Calculated properties

luzonite Ga3AlAs4 in P-43m, W on Ga's site, an ordered alloy | r2SCAN meta-GGA (remark: the spin is unsure) | number of unpaired electrons in the +1 charge state 2 | number of unpaired electrons in the -1 charge state 0.0 | m_loc(W), q = +1, PAW-sphere projection 1.60 μ_B
bare MgO(100), C atom (bonded to 3 H and N; one of 4 alike) of intact adsorbed SiMe2(NMe2)2, coverage 0.71 per nm² | r2SCAN on r2SCAN+rVV10 geometries | ground-state QTAIM charge of C 0.35 e | Bader atomic charge q(C) in the core-hole final state, hole charge counted -0.79 e | increase in the adsorbate's Bader electron population with the core hole (an overestimate of the charge transfer) 0.11 | highest minus lowest initial-state C 1s core-level shift (CLS) among like atoms 0.13 eV
HfSiO4 in No. 141, Ti_Hf-V_O pair, charge -1, spin 1/2, about Cs symmetry, nucleus: Si with 3 O at 1.68 to 1.69 Å, 3.37 Å from the atom with the most spin | PBEsol on HSE06 geometries (remark: the isotropic part lacks core polarization) | A_iso(²⁹Si) 45.2 MHz | ²⁹Si dipolar hyperfine coupling T (A∥ = a_iso + 2T) 1.54 MHz
W in No. 223, S_i center, lowest-energy site, S coordinated by 5 W, S from H2S with H2 released | PBEsol on rescaled r2SCAN geometries (remark: not checked against measurements) | heat of solution without zero-point correction 3.74 eV | solution energy E_sol with r²SCAN ZPE 3.69 eV
the gas-phase ligand exchange AlHCl2 + AlH3 → AlH2Cl + AlH2Cl | CCSD(T)//ωB97X-D3(BJ) (remark: not checked against measurements) | molar reaction enthalpy ΔrH at T = 298 K -6.0 kJ mol⁻¹
amorphous indium-zinc oxide (5:1 In:Zn), 16 non-hydroxyl O atoms (those within 4 Å of the defect) at two interstitial H from a split H2 (charge 0; as one H on metal and a hydroxyl; the metals nearest to either H are In at 1.8 Å, Zn at 2.3 Å, In at 2.6 Å, In at 2.8 Å and In at 3.2 Å) | r2SCAN meta-GGA (remark: not checked against measurements; a learned potential made the glass) | initial-state contribution to the mean oxygen 1s binding-energy shift from the same atoms in the absence of the defect -0.04 eV
the aqueous oxidation of the Si-H bond of SiH2(GeH3)-H (a cluster model of SiGe) by H2O2 with HCl, 3 further explicit waters, etchant at 1 mol/L, its parts already together, one-step oxidation | PBE0-D3(BJ)/SMD//B3LYP-D4 (remark: this method missed its lab check) | free energy of the pre-reaction complex with respect to the isolated reactants at 25 °C 29.4 kJ mol⁻¹ | GTS − G_reactants (separated reactants) for forming Si-O and H-O, breaking Si-H and O-O and transferring H, at 25 °C 118.8 kJ mol⁻¹ | Gibbs free energy of the product complex relative to the separated reactants at 25 °C -402.3 kJ mol⁻¹
hexagonal GaN, Au_Ga center, charge +1, spin 3/2, about C3v symmetry, nucleus: Au with 4 N at 2.12 Å, part of the defect and with the most spin | HSE06 hybrid DFT (remark: transition-metal guests' couplings missed their lab check; the orbital term is left out, and may be large) | ¹⁹⁷Au isotropic hyperfine coupling constant -142 MHz | gold-197 anisotropic hf parameter b (A∥ = a + 2b) 0.36 MHz
AlRu in No. 221, argon atoms randomly occupying ruthenium lattice sites, concentration 6% on the ruthenium sublattice, 2.8 per 100 sites overall | DFT (PBEsol) | root mean square deviation (RMSD) of atomic positions from the lattice sites 0.12 Å | maximum principal strain relative to the perfect crystal at equal volume, in any cell, ±2 percentage points 0.3 %
the reactant complex of the gas-phase protolysis Cu(acac)2 + (CH3)2NNH2 → Cu(CH3N(CH3)NH)(acac) + Hacac, doublet; Hacac: acetylacetone (enol), acac: acetylacetonate | ωB97X-D3(BJ) | H–O distance (bond formed in the reaction) 2.35 Å | MBO(H–O) for the bond formed during the reaction 0.00
Fe_1 on Ru(10-10) | DFT (PBEsol) (remark: the same calculation in r2SCAN+rVV10 missed its lab check on barriers; the saddle is unconfirmed) | minimum activation energy for surface diffusion by hopping 0.287 eV
ZrC in No. 225, interstitial niobium (Nb_i) diffusion | PBEsol on r2SCAN geometries (remark: not checked against measurements) | Em (3D) 1.29 eV | highest saddle-point energy along the Nb diffusion path relative to bulk Nb 9.91 eV
monoclinic ZrO2 in No. 14, Cl_O-Sc_Zr pair, charge +1, spin 1/2, on the O site with 3 Zr at a mean 2.09 Å, about C1 symmetry, nucleus: Zr with 6 O at 2.03 to 2.28 Å and 1 Cl at 2.54 Å, 4.92 Å from the atom with the most spin | HSE06 hybrid DFT (remark: this charge is never the stable one; the isotropic part lacks core polarization) | b(⁹¹Zr) (axial hf coupling, A∥ = a + 2b) -3.21 MHz
the reaction Si2Cl6* → 2 SiCl3* on Si-terminated IrSi(011) (axes b < a < c) precovered with 5.1 F per nm², 1.57 nm² cell | harmonic transition-state theory on RPBE//rev-vdW-DF2 (remark: only an estimate, as no saddle converged; may be too fast, as any rise to the separated fragments isn't counted) | log10(sr) at 300 °C, with sr the reactive sticking coefficient without blocking by the layer -37.2
amorphous In-Ga-Zn oxide (In:Ga:Zn = 2:3:1), In atom (bonded to 5 O; to 6 O without the defect; 2.50 Å from the defect) at an O vacancy with one H 3.0 Å away (charge -1; as H on metal; the missing O was bonded to 2 Ga and 1 Zn; the metals nearest to the vacant site are Zn at 1.8 Å, In at 2.0 Å, In at 2.5 Å, Ga at 3.3 Å and Ga at 3.5 Å) | LAK on r2SCAN geometries (remark: such values missed their lab check, which had only other elements; a learned potential made the glass; metals trap two of the electrons, and in HSE06 such forms are almost never as stable as charge +1; includes a lasting rearrangement of the glass) | ¹¹⁵In quadrupolar coupling constant C_Q 200 MHz
one H2 molecule on a suspended 1H-MoS2 monolayer with a MoS₆ vacancy (one Mo plus its six S neighbours) | RPBE-D3(0) on r2SCAN+rVV10 geometries (remark: r2SCAN+rVV10 missed its lab check on the few such cases measured; the empty opening is metastable; the gas bonds to the opening on its way, and may stay there; the molecule splits and forms again on the way; the molecule can also react with the sheet; partly strain, at r2SCAN+rVV10's lattice constant) | transition-state energy ETS for crossing the membrane, relative to the free gas 0.197 eV | permeation barrier height E(TS) − E(physisorbed) 0.272 eV